Calculated properties

Within r²SCAN+rVV10, the reaction SiH3* → SiH2* + H* (decomposition of an adsorbed fragment; the group's H moves to a surface In atom that is two bonds from its site, and its Si atom bonds to a surface As atom that is bonded to its site) at two bonded surface atoms (In-SiH3 and As-H) on otherwise bare InAs(110) (in-plane supercell area 1.57 nm²) is found to have a R(H-In) in the transition-state geometry, new bond of 1.89 Å, a R(Si-As) in the transition-state geometry, new bond of 2.50 Å, a d(Si–H) at the TS (bond cleaved) of 1.80 Å and a lower bound on the TS imaginary frequency of 86 cm^-1.